crystal; space group; system; functional; lowest zone-center optical phonon frequency (negative if imaginary) [cm^-1]; mean electronic dielectric constant ε_∞; n_avg (long-wavelength limit, mean over directions); measured
2H-tungsten diselenide; P63/mmc, no. 194; (0001) in-plane biaxial strain of -1%; PBE+D3(BJ); 27.63; 13.07; 3.615; unstrained WSe2 (P63/mmc): refractive index = 4.5 (at 589 nm, only one index listed)